Simulation summary

Crystal & Space group & Method & Electronic DOS in a window of about ±0.4 eV centered on the Fermi energy [states/eV per atom] \\
\hline
CoScSi & Pnma & PBEsol & 0.581 \\